{"compound": "AcKS2", "space_group": "R-3m, #166", "method": "r2SCAN+rVV10", "3p orbital population per K atom (occupied states)": 6.0, "VBM-referenced center of mass of the occupied K 3p partial DOS [eV]": -12.29, "6d orbital population per Ac atom (occupied states)": 1.7, "5f orbital population per Ac atom (occupied states)": 0.5, "VBM-referenced center of mass of the occupied Ac 5f partial DOS [eV]": -1.49, "3p orbital population per S atom (occupied states)": 4.8}
{"compound": "Ba5Zn2B4O12F2", "space_group": "C2/c, #15", "method": "r²SCAN", "2p orbital population per O atom (occupied states)": 5.2, "VBM-referenced center of mass of the occupied O 2p partial DOS [eV]": -2.63, "2p orbital population per F atom (occupied states)": 5.8, "VBM-referenced center of mass of the occupied F 2p partial DOS [eV]": -3.43}
{"compound": "Ir6FeMn", "space_group": "P4/mmm, #123", "method": "r²SCAN", "3d orbital population per Mn atom (occupied states)": 5.6, "centre of gravity of the occupied Mn 3d states with respect to the Fermi energy [eV]": -2.99, "3d orbital population per Fe atom (occupied states)": 6.5, "centre of gravity of the occupied Fe 3d states with respect to the Fermi energy [eV]": -3.53, "5d orbital population per Ir atom (occupied states)": 7.9, "centre of gravity of the occupied Ir 5d states with respect to the Fermi energy [eV]": -3.53}
{"compound": "GaZnCsBr4", "space_group": "P2_1/m, #11", "method": "r2SCAN+rVV10", "4p orbital population per Ga atom (occupied states)": 0.9, "4p orbital population per Br atom (occupied states)": 5.6, "VBM-referenced center of mass of the occupied Br 4p partial DOS [eV]": -2.14}
{"compound": "La3Pd4Cu2", "space_group": "C2/m", "method": "r²SCAN", "5d orbital population per La atom (occupied states)": 2.0, "centre of gravity of the occupied La 5d states with respect to the Fermi energy [eV]": -2.55, "4f orbital population per La atom (occupied states)": 0.2, "centre of gravity of the occupied La 4f states with respect to the Fermi energy [eV]": -2.27, "4d orbital population per Pd atom (occupied states)": 9.3, "centre of gravity of the occupied Pd 4d states with respect to the Fermi energy [eV]": -3.09}
{"compound": "VIrCaO6", "space_group": "C2/c, #15", "method": "r²SCAN", "5d orbital population per Ir atom (occupied states)": 6.3, "VBM-referenced center of mass of the occupied Ir 5d partial DOS [eV]": -4.40, "3d orbital population per V atom (occupied states)": 2.9, "VBM-referenced center of mass of the occupied V 3d partial DOS [eV]": -4.17, "2p orbital population per O atom (occupied states)": 4.9, "VBM-referenced center of mass of the occupied O 2p partial DOS [eV]": -3.44}
{"compound": "Ca4GdO(BO3)3", "space_group": "Cm", "method": "r²SCAN", "2p orbital population per O atom (occupied states)": 5.1, "VBM-referenced center of mass of the occupied O 2p partial DOS [eV]": -2.30}
{"compound": "Ga2NiSe4", "space_group": "P-3m1, #164", "method": "r2SCAN+rVV10", "3d orbital population per Ni atom (occupied states)": 8.5, "VBM-referenced center of mass of the occupied Ni 3d partial DOS [eV]": -2.29, "4s orbital population per Ga atom (occupied states)": 1.1, "VBM-referenced center of mass of the occupied Ga 4s partial DOS [eV]": -7.90, "4p orbital population per Ga atom (occupied states)": 1.7, "4p orbital population per Se atom (occupied states)": 4.5}
{"compound": "CoY3Ge2", "space_group": "Pnma, #62", "method": "r²SCAN", "4p orbital population per Ge atom (occupied states)": 3.3, "centre of gravity of the occupied Ge 4p states with respect to the Fermi energy [eV]": -2.35}
{"compound": "In5AgZr6", "space_group": "Cmmm, #65", "method": "r²SCAN", "5p orbital population per In atom (occupied states)": 2.3, "centre of gravity of the occupied In 5p states with respect to the Fermi energy [eV]": -2.67}
{"compound": "Mn2Ba2O5", "space_group": "Pbam, #55", "method": "r2SCAN+U", "5p orbital population per Ba atom (occupied states)": 5.9, "VBM-referenced center of mass of the occupied Ba 5p partial DOS [eV]": -10.60, "3d orbital population per Mn atom (occupied states)": 5.0, "VBM-referenced center of mass of the occupied Mn 3d partial DOS [eV]": -3.35, "2p orbital population per O atom (occupied states)": 5.2, "VBM-referenced center of mass of the occupied O 2p partial DOS [eV]": -2.21}
{"compound": "Ta2Zr3Ge3", "space_group": "P6_3/mcm, #193", "method": "r²SCAN", "4p orbital population per Ge atom (occupied states)": 3.0, "centre of gravity of the occupied Ge 4p states with respect to the Fermi energy [eV]": -3.52}